We ran HSE06 on Mg$_{2}$AuGaSe$_{4}$ in I-42m (remark: without LO-TO splitting) and found that its highest phonon wavenumber at q = 0 (without LO–TO splitting) is 282 cm⁻¹.
When Ca2SrO3 in P-3m1 is calculated with r2SCAN, the mean atomic volume is 15.0 Å3/atom.
When BaRuP in P4/nmm (cell parameters taken from SrRuP) is calculated with LDA, the density of states N(E) averaged over approximately E$_{F}$ ± 0.2 eV is 0.736 states/eV per atom.
When Ta$_{2}$AlCo$_{5}$ in C222 (-1.2% uniaxial strain parallel to [100]) is calculated with PBEsol+DMFT, the largest long-lived d-shell local moment in the paramagnetic state is 0.505 Bohr magnetons, the max. instantaneous d moment is 1.512 Bohr magnetons and the quasiparticle mass enhancement is 1.582.
When MgSc$_{2}$HfO$_{6}$ in R3 is calculated with MACE-MPA-0 (machine-learned potential), the mean atomic volume is 11.9 Å3/atom.
When zirconium(IV) silicate in I4$_{1}$/amd ((110)-plane biaxial strain: +2%) is calculated with PBEsol, the lowest ω$_{opt}$(Γ) (< 0 if imaginary) is 138.7 cm⁻¹, the lattice thermal conductivity at 300 K, averaged over x, y and z is 16.90 W/m-K, the 300 K lattice thermal conductivity (LTC) transverse to the c axis is 16.46 W/m-K, the κ$_{L}$ along the c axis at 300 K is 17.76 W/m-K and the orientation-averaged phonon thermal conductivity at 300 K for isotopically pure material is 17.16 W/m-K. Experiment gives unstrained ZrSiO4 (zircon, I41/amd) a thermal conductivity of 5.7 W/(m K) (293 K), a thermal conductivity of 0.0401 W/(cm K) (single crystal, in the basal plane, 318.7 K, natural crystal with some impurity) and a thermal conductivity of 4.8 W/(m K) (along c, 298 K).
When Ti4S5Te3 in P3m1 (-1.2% uniaxial strain along [11-20]) is calculated with r2SCAN+D3(BJ), the unit-cell edge length a is 3.520 Å, the lattice constant c is 24.96 Å, the density ρ is 4.588 g/cm^3, the average nearest-neighbor distance is 2.525 Å, the d$_{min}$(Te–first shell) is 2.719 Å and the largest Te–ligand distance in the first coordination shell is 2.783 Å.
When Au$_{6}$Sb$_{3}$Te$_{2}$Se in Cm is calculated with r2SCAN (remark: without LO-TO splitting), the highest phonon wavenumber at q = 0 (without LO–TO splitting) is 146 cm⁻¹.
When NbTaAl in Imma is calculated with vdW-DF-cx, the density of states N(E) averaged over approximately E$_{F}$ ± 0.2 eV is 0.740 states/eV per atom.
We ran HSE06 on ordered Si$_{0.5}$Sn$_{0.5}$O$_{2}$ in Cmmm and found that its calculated lowest direct bandgap is 4.251 eV.
We ran r2SCAN on TiNbP$_{2}$ in P-3m1 (cell parameters taken from TiWP$_{2}$) (remark: without LO-TO splitting) and found that its highest phonon wavenumber at q = 0 (without LO–TO splitting) is 421 cm⁻¹.
When BiSbSTeSe in Cm is calculated with rVV10, the mean atomic volume is 30.1 Å3/atom.